Calculations on InUBr6 (space group R-3) with r2SCAN+U yield a Br 4p electron count per atom (filled states) of 5.2 and an occupied Br 4p band centre relative to the VBM of -2.17 eV.
With DFT-r2SCAN, we obtain for La2Pd3AgSn4 (space group P-4m2) a PDOS(E_F) of lanthanum 5d orbitals per eV per atom of La of 0.69, a PDOS(E_F) of lanthanum 4f orbitals per eV per atom of La of 0.10, a PDOS(E_F) of palladium 4d orbitals per eV per atom of Pd of 0.23, a PDOS(E_F) of silver 4d orbitals per eV per atom of Ag of 0.070, a PDOS(E_F) of tin 5s orbitals per eV per atom of Sn of 0.055 and a PDOS(E_F) of tin 5p orbitals per eV per atom of Sn of 0.40.
Calculations on SrMgGe (space group P-62m) with DFT-r2SCAN yield a volume per atom of 25.9 Å3/atom.
Calculations on Mg2ZrAg (space group P4/mmm) with DFT-r2SCAN yield a net magnetic moment μ of 0.00 μ_B/atom.
Calculations on BaCo2(P2O7)2 (space group P-1) with DFT-HSE06 yield a theoretical smallest direct band-gap energy E_g,dir of 2.96 eV.
Calculations on Bi3O4F (space group P2/c) with DFT-r2SCAN yield a shear modulus of 15.6 GPa, a Young modulus of 40.4 GPa, a Poisson ratio (ν) of 0.30, a D_calc of 8.15 g/cm³, a modulus of hydrostatic compression of 32.1 GPa and a universal elastic anisotropy (A_U) of 3.2.
Calculations on BaLaIr (space group P-3m1) with r2SCAN+rVV10 yield a volume per atom of 38.5 Å3/atom.
Calculations on Ti2AuSn (space group P4/mmm) with DFT-r2SCAN yield a density of states at the Fermi energy including spin-orbit interaction of 0.33 per eV per atom.
Calculations on LiTlAgBr3 (space group P21/m) with r2SCAN+rVV10 yield a volume per atom of 27.1 Å3/atom.
Calculations on K3La2YSe6 (space group C2/m) with r2SCAN+rVV10 yield an average QTAIM atomic volume of K of 21.6 Å3, an average QTAIM atomic volume of La of 22.2 Å3, an average QTAIM atomic volume of Y of 15.6 Å3 and an average QTAIM atomic volume of Se of 40.6 Å3.
With r2SCAN+rVV10, we obtain for P3N3Br3F3 (space group Cmc21) an electron DOS effective mass of 1.1 m_e, an effective density of states in the conduction band at 300 K of 2.8e+19 per cm³, a CB1–CB2 separation of 0.10 eV, an effective mass (holes) of 7.2 m_e, a m_h* (DOS) of 6.6 m_e and a valence band effective density of states N_v at 300 K of 4.2e+20 per cm³.
Calculations on Na3FeS3 (space group P21/c) with DFT-r2SCAN yield a theoretical smallest direct band-gap energy E_g,dir of 1.63 eV.